USc₃Li₄S₈ (space group R-3m, No. 166) by r2SCAN meta-GGA => bulk resistivity times mean free path along the axis where the product is largest 302 ×10⁻¹⁶ Ω m², transport spin polarization 93 %
AuCa₄N₂ (space group Cmcm, No. 63) by r2SCAN meta-GGA => bulk resistivity times mean free path along the axis where the product is largest 174 ×10⁻¹⁶ Ω m²
Pd₉Ti₂Ca (space group P4/mmm, No. 123) by r2SCAN meta-GGA => bulk resistivity times mean free path along the axis where the product is largest 24.4 ×10⁻¹⁶ Ω m²
CoFeZr₂ (space group P4/mmm, No. 123) by r2SCAN meta-GGA => bulk resistivity times mean free path along the axis where the product is largest 11.4 ×10⁻¹⁶ Ω m², transport spin polarization 45 %